Simulation summary

crystal	space group	functional	result
GaCuPdLa	R3m	r²SCAN	volume 20 Å3/atom
ZrAs2	P4/nmm	r²SCAN	As–As nearest-neighbor distance 2.66 Å; distance between the nearest zirconium and arsenic atoms 2.81 Å